With harmonic transition-state theory on optB88-vdW//rev-vdW-DF2, we obtain for H* transfer to an acac ligand of Ru(acac)2* giving Ru(acac)* + Hacac* on Ru(0001) (Hacac: acetylacetone (enol), acac: acetylacetonate) (remark: the same calculation in rev-vdW-DF2 missed its lab check on barriers; the saddle is only one stage's, and another may be higher; DFT didn't follow the whole path) a lg(k<sub>f</sub>/s⁻¹) at 200 °C, site-normalised, unit coverages of -5.3, a lg(k<sub>f</sub>/s⁻¹) at 300 °C, site-normalised, unit coverages of -1.7, a lg(k<sub>f</sub>/s⁻¹) at 400 °C, site-normalised, unit coverages of 0.9 and a log₁₀(k_−1/s⁻¹), reverse step, per site with θ = 1 for each reacting adsorbate, T = 300 °C of 2.6.
Calculations on surface decomposition of Si<sub>3</sub>H<sub>8</sub>* to SiH<sub>3</sub>SiH<sub>2</sub>SiH<sub>2</sub>* + H* on the Si termination of CoSi<sub>2</sub>(111) with harmonic transition-state theory on optB88-vdW//rev-vdW-DF2 (remark: the same calculation in rev-vdW-DF2 missed its lab check on barriers; an adsorbed state has a lower form, perhaps behind a barrier; the saddle is mainly another motion than the bond's breaking) yield a log10 of the forward rate coefficient in s⁻¹ at 200 °C of 9.0, a log10 of the forward rate coefficient in s⁻¹ at 300 °C of 9.6 and a log10 of the forward rate coefficient in s⁻¹ at 400 °C of 10.0.
Calculations on the reaction CHNH2* → CNH2* + H* on Si-terminated hexagonal MoSi2(10-11) with harmonic transition-state theory on RPBE//rev-vdW-DF2 yield a log10 of the forward rate coefficient in s⁻¹ at 200 °C of 7.9, a log10 of the forward rate coefficient in s⁻¹ at 300 °C of 9.0, a log10 of the forward rate coefficient in s⁻¹ at 400 °C of 9.8 and a log₁₀(k_−1/s⁻¹), reverse step, per site with θ = 1 for each reacting adsorbate, T = 300 °C of 7.6.
With harmonic transition-state theory on r²SCAN+rVV10//rev-vdW-DF2, we obtain for CH<sub>3</sub>C(CH<sub>2</sub>)NH<sub>2</sub>(ads) → CH<sub>3</sub>C(CH)NH<sub>2</sub>(ads) + H(ads) on the Co(0001) surface (remark: the same calculation in rev-vdW-DF2 missed its lab check on barriers) a log10 of the forward rate coefficient in s⁻¹ at 200 °C of 9.0, a log10 of the forward rate coefficient in s⁻¹ at 300 °C of 9.7, a log10 of the forward rate coefficient in s⁻¹ at 400 °C of 10.2, a log₁₀(k_−1/s⁻¹), reverse step, per site with θ = 1 for each reacting adsorbate, T = 300 °C of 7.3 and a log10 of the reaction probability per gas-surface collision at 300 °C of 0.0.